Simulation summary

Within DFT (r2SCAN), tetragonal Be₂GeSiP₄ in I4̄ is found to have an E_form of -0.40 eV atom⁻¹.
B3PN2 in Cmcm was studied in PET-OMat-S (machine-learned potential) (remark: doubtful: it includes the strain energy of another functional's geometry), where its E_form equals -0.61 eV atom⁻¹.